Formula  Symmetry  System  Method  Result
LiSc(CN2)2  P2/m  -  r2SCAN+D4  lowest optical phonon frequency at Γ 155 cm⁻¹; highest Γ-point phonon frequency including LO–TO splitting 2265 cm⁻¹
Al₂VO₈P  #81  -  r²SCAN  volume 17.1 Å³/atom
Sn₂BO₃Br  #150  gap: HSE06, wavelength: 589, thickness: 500  r2SCAN+rVV10 with independent particles and HSE06's gap  ion-clamped dielectric constant within the independent-particle approximation (IPA) 4.67
HgCa₂  #62  -  r2SCAN+rVV10  minimum principal-axis plasma energy ħω_p,min 2.18 eV; flat-surface absorptance averaged over the solar spectrum 34 %; plasmonic quality factor −ε_1/ε_2 at 300 nm 0.06; ratio of the two largest principal plasma energies (smaller/larger) 0.59